DFT results

formula	space group	measured	functional	result
La2N2S	C2/c	-	r²SCAN	density 5.86 g/cm³; energy above competing phases -45 meV/atom; cohesive energy 5.87 eV/atom
TiSiO3	C2/m	-	r²SCAN+U+rVV10	density 3.38 g/cm³; energy above competing phases 99 meV/atom
Pt9Ca2Ge3	C2/c	-	r²SCAN	density 14.62 g/cm³; energy above competing phases 23 meV/atom; cohesive energy 5.46 eV/atom; states at Fermi level 0.29 per eV per atom
Ir8MnAs23	Pm	-	r²SCAN	density 8.90 g/cm³; energy above competing phases 74 meV/atom; cohesive energy 4.37 eV/atom
Ga8IrLu2	P4/mmm	-	r²SCAN	density 9.32 g/cm³; energy above competing phases 9 meV/atom; cohesive energy 4.03 eV/atom; states at Fermi level 0.33 per eV per atom
ScMoB4	Immm	-	r²SCAN	density 5.59 g/cm³; energy above competing phases 35 meV/atom; cohesive energy 6.48 eV/atom; states at Fermi level 0.31 per eV per atom
GaY3S6	Cmc21	-	r²SCAN	density 3.83 g/cm³; energy above competing phases -8 meV/atom; cohesive energy 5.31 eV/atom
Cu3MnTe4	P-43m	-	r²SCAN	density 6.31 g/cm³; energy above competing phases 26 meV/atom; cohesive energy 3.19 eV/atom; states at Fermi level 0.52 per eV per atom
Sc4AsS2	Cmcm	-	r²SCAN+rVV10	density 3.98 g/cm³; energy above competing phases 12 meV/atom; cohesive energy 5.43 eV/atom; states at Fermi level 0.54 per eV per atom
Nb2Si	I4/mcm	-	r²SCAN	density 7.27 g/cm³; energy above competing phases 25 meV/atom; cohesive energy 6.47 eV/atom; states at Fermi level 0.60 per eV per atom
norsethite BaMgC2O6	R-3c	BaMgC2O6 (norsethite, R32): density 3.838 g/cm³ (powder, X-ray density)	r²SCAN	density 3.83 g/cm³; energy above competing phases 1 meV/atom; cohesive energy 5.93 eV/atom
Sc6O	P-31m	-	PBEsol	density 3.37 g/cm³; energy above competing phases 21 meV/atom; states at Fermi level 1.47 per eV per atom
Sc2GeTe4	Fd-3m	-	r²SCAN+rVV10	density 5.00 g/cm³; energy above competing phases 88 meV/atom; cohesive energy 4.15 eV/atom
chalcopyrite CuBSe2	I-42d	-	r²SCAN+rVV10	density 5.77 g/cm³; cohesive energy 4.15 eV/atom
K3Er4Cu5Te10	Pmn21	-	r²SCAN+rVV10	density 6.44 g/cm³; energy above competing phases 12 meV/atom
TiZr2GeO8	P2	-	r²SCAN	density 5.38 g/cm³; energy above competing phases 101 meV/atom; cohesive energy 6.62 eV/atom
cubic GaAs	-	density 5.318 g/cm³ (298 K)	optB86b-vdW	density 5.18 g/cm³; energy above competing phases -329 meV/atom
CdHg2Te2Se	Cmc21	-	r²SCAN+rVV10	density 7.20 g/cm³; energy above competing phases 36 meV/atom; cohesive energy 2.07 eV/atom
SnAg7Ba8Te8F8	F222	-	r²SCAN+rVV10	density 6.45 g/cm³; energy above competing phases 66 meV/atom; cohesive energy 4.33 eV/atom
RhBi7Sb24S48	Cm	-	r²SCAN+rVV10	density 5.05 g/cm³; cohesive energy 3.30 eV/atom
Co23Hf6	Fm-3m	-	r²SCAN	density 10.84 g/cm³; energy above competing phases -26 meV/atom; cohesive energy 5.28 eV/atom; states at Fermi level 0.69 per eV per atom
FeReSi	P3m1	-	r²SCAN	density 11.95 g/cm³; energy above competing phases 136 meV/atom; cohesive energy 5.69 eV/atom; states at Fermi level 0.51 per eV per atom
AlInSb2	I-42d	-	r²SCAN+rVV10	density 5.05 g/cm³; energy above competing phases -2 meV/atom; cohesive energy 3.22 eV/atom
Y2C	R-3m	-	LDA	density 4.85 g/cm³; energy above competing phases -56 meV/atom; states at Fermi level 1.05 per eV per atom